Simulation summary

1. Mg3ZrPt4 (Pmma): r²SCAN plasma frequency ωp 4.37 eV, vF,rms 6.69 ×10⁵ m/s, figure of merit ρ0λ 18.5 ×10⁻¹⁶ Ω m², lowest free-carrier plasma energy 3.64 eV, maximum plasma frequency 4.76 eV, ρ × λ (best axis) 16.0 ×10⁻¹⁶ Ω m²